DFT results

GGA-PBEsol run on zinc- and silicon-codoped wurtzite AlN, with 12.5% and 12.5% of cation sites occupied, respectively, σ = 0, single SQS configuration, Al₃₆Zn₆Si₆N₄₈ finished: clamped static relative permittivity perpendicular to the c axis = 8.94, static dielectric constant parallel to c at constant strain, ε∥^S = 10.36